Calculations on Pd2V4C3 [C2/m, #12] with DFT-LDA yield a B0 of 248 GPa.
With DFT (r2SCAN), we obtain for Fe3MnAs4 [Pm, #6] a net magnetization of 0.1 Bohr magnetons per atom.
With DFT (r2SCAN), we obtain for BiCu3Hf4 [I4/mmm, #139] a formation energy from the elements of -0.2 eV atom⁻¹.
Calculations on the (100) surface of Li2Mo2O7 [P-1] with r2SCAN+U+rVV10 (remark: perhaps lowered by a distortion) yield a surface energy σ of 0.5 J/m².
With DFT (r2SCAN), we obtain for the (011) surface of VGaO4 [C222_1, #20] (on: cation) an adsorption energy of H2O at a cation site of -1.63 eV, an adsorption energy of NH3 at a cation site of -2.16 eV and a H2O adsorption energy minus NH3 adsorption energy on a metal/metalloid cation of 0.53 eV.
Calculations on the (10-11) surface of Sc2Co3Ga [R-3m] with DFT (r2SCAN) yield a surface energy σ of 2.0 J/m².
With DFT (r2SCAN), we obtain for Mg2Ni6C [Fm-3m] an average volume per atom of 11 Å³ per atom.
With r2SCAN+rVV10, we obtain for Al5Ag4PS8 [I-4m2, #119] (no spin) a formation energy from the elements of -0.9 eV atom⁻¹.
Calculations on monoclinic Ga2S3 [Cc] with DD-r2SCANH with spin-orbit coupling yield a DD-r2SCANH minimum direct gap minus fundamental gap of 0.00 eV.
With r2SCAN+rVV10, we obtain for Ti4In2O9 [P-1, #2] a B0 of 72 GPa.
Calculations on a neutral oxygen-site vacancy in V7BiBa12O32 [Cm, #8] (O-rich) with DFT (r2SCAN) yield a defect formation enthalpy ΔHf of 0.4 eV.
Calculations on MoTaAlO6 [Cmmm, #65] with r2SCAN+rVV10 yield a largest atomic magnetic moment of 0.46 μB, a volume magnetization μ0M of 0.00 T and a ferromagnetic stabilization energy relative to the lowest competing magnetic order of -7 meV per magnetic atom.
Calculations on SnLa2O [P4/nmm, #129] (elements: metals) with DFT (r2SCAN) (remark: another defect is cheaper) yield a lowest energy change on exchanging the positions of two dissimilar atoms of 5.27 eV.
Calculations on In3Ir2RuLa3 [P-62m, #189] with DFT-LDA yield a formation energy from the elements of -0.6 eV atom⁻¹.
Calculations on LiBeGa4As5 [I-4] with DFT (r2SCAN) yield a hole effective mass in the heaviest direction of 0.36 mₑ, a splitting between the top two valence bands at the VBM of 0.09 eV, a smallest separation ΔE_min to the next band for near-edge hole states of 0.02 eV and a splitting between the spin-up and spin-down valence band maxima of 0.00 eV.
Calculations on Y8C3N12 [P-31m, #162] with hybrid DFT (HSE06) yield a formation energy from the elements of -1.3 eV atom⁻¹.
Calculations on WZrC2 [P6_3/mmc, #194] with DFT (r2SCAN) yield a formation energy from the elements of -0.6 eV atom⁻¹.
With hybrid DFT (HSE06), we obtain for AlAc3Te6 [Cmc2_1, #36] a calculated band gap of 2.1 eV.
With DFT (r2SCAN), we obtain for Ru6Ni29Pr7 [P-6, #174] an average volume per atom of 15 Å³ per atom.
Calculations on Sn3Pb7Au3Pt7Zr4Sc3Th3 [P3m1, #156] with r2SCAN+rVV10 yield a net magnetization of 0.0 Bohr magnetons per atom.
Calculations on Mg3BaGeN4 [P-1, #2] with DFT (r2SCAN) yield a ρ of 4.60 g/cm^3, a decomposition energy ΔEd (compound minus competing phases) of -51 meV/atom and an E_coh of 4.23 eV atom⁻¹.
Calculations on the (11-20) surface of HgPd8K3 [P3m1, #156] with DFT (r2SCAN) yield a surface energy σ of 0.8 J/m².
With r2SCAN+rVV10, we obtain for Zn3In2GaAs3Te3 [Pmm2] an average volume per atom of 27 Å³ per atom.
Calculations on Na7EuBe8GeO4(AsO4)7 [C2] with DFT (r2SCAN) (remark: the magnetic order is undecided) yield a net magnetization of 0.1 Bohr magnetons per atom.